Computed values

| Formula | Space group | System | Theory | Remark | Result |
|---|---|---|---|---|---|
| Zn2NiPd3 | No. 65 | (010) slab, t_film = 12.7 Å | PBEsol | - | density of states within about 0.2 eV of the Fermi energy 0.768 states/eV per atom; near-E_F spin polarization -47.94 %; largest local spin magnetic moment μ_spin 0.405 μ_B |
| Zn7Ag5La | No. 5 | (100) slab, t_film = 4.6 Å | LDA | - | density of states within about 0.2 eV of the Fermi energy 0.558 states/eV per atom |
| FeNi4Al | C2/m | (100) surface, 7.6 Å film | PBEsol | - | density of states within about 0.2 eV of the Fermi energy 0.967 states/eV per atom; near-E_F spin polarization -39.33 %; largest local spin magnetic moment μ_spin 2.558 μ_B |
| Pd4SrSi2 | No. 136 | (001) slab, t_film = 7.5 Å | PBEsol | - | density of states within about 0.2 eV of the Fermi energy 0.472 states/eV per atom |
| ZrNaS2 | No. 166 | - | r2SCAN | - | density of states within about 0.2 eV of the Fermi energy 0.405 states/eV per atom; ⟨v_F⟩ 5.058 10⁵ m/s |
| CrRh2 | I41/amd | (001) surface, 16.9 Å film | r2SCAN | doubtful | density of states within about 0.2 eV of the Fermi energy 0.972 states/eV per atom; near-E_F spin polarization 39.72 %; largest local spin magnetic moment μ_spin 3.393 μ_B |
| PdRuZr2 | No. 123 | - | v2-sregTM | - | density of states within about 0.2 eV of the Fermi energy 0.831 states/eV per atom; ⟨v_F⟩ 4.221 10⁵ m/s |
| ordered CdS0.2Se0.8 | No. 71 | (100) slab, t_film = 5.9 Å | PBEsol | - | density of states within about 0.2 eV of the Fermi energy 0.392 states/eV per atom |